Simulation summary

Compound  System  Method  Remark  Aluminum 2p3/2 core-electron binding energy shift (ΔCEBE) from the same level in the substrate [eV]  ΔBE_initial(Al 2p3/2) vs. substrate peak [eV]  Al 2p3/2 final-state shift vs. the substrate line [eV]
bare amorphous Al2O3  Al atom (bonded to 2 C and Cl, and to O of the surface) of intact adsorbed AlMe2Cl, coverage 0.90 per nm²  r2SCAN ΔSCF on r2SCAN+rVV10 geometries  its lab check passed, but had no case like this; one small patch, and a learned potential made the glass; at best metastable, as a reacted form is lower  -0.87  -1.06  0.19